Simulation summary

Q: What does HSE06 give for substitutional N on the O site near the a-SiO2/a-InGaZnO4 interface, model 2 (3.5 Å from interface 1 on the amorphous InGaZnO4 side) (remark: one site in one model; shallow levels aren't counted)?
A: The energetically favored charge state with the Fermi level at the top of the valence band of amorphous InGaZnO4 is 1 e and the q(E_F = E_CBM), a-InGaZnO4 is -1 e.